amorphous In-Ga-Zn oxide (In:Ga:Zn = 2:1:1), O atom (bonded to 1 In and 3 Zn; 3.60 Å from the defect) at an O vacancy holding one H (charge +1; as H on metal; the missing O was bonded to 2 In and 1 Ga; nearest metals In at 2.1 Å, In at 2.1 Å, Ga at 2.8 Å, Zn at 3.7 Å and Ga at 3.9 Å); LAK on r2SCAN geometries (remark: such values missed their lab check; a learned potential made the glass; includes a lasting rearrangement of the glass); ¹⁷O QCC (C_Q): 4.51 MHz